Calculated properties

rev-vdW-DF2 run on reaction Ni(Me-amd)* → Ni* + Me-amd* on Ni-terminated δ-Ni2Si(100) (axes b < a < c), Me-amd: N,N'-dimethylacetamidinate (remark: this method missed its lab check) finished: forward barrier Ea,fwd, referenced to the adsorbed reactant = 0.40 eV